Computed values

Formula; Symmetry; Case; Method; Remark; Density of states N(E) averaged over approximately E_F ± 0.2 eV [states/eV per atom]
rhombohedral In2Ga2PSb3; R-3m; (11-20) facet, 9.9 Å slab; TASK; doubtful; 0.349
hexagonal Sc3Pt2Sn3; P-62m; (10-10) facet, 19.3 Å slab; SOGGA; -; 0.502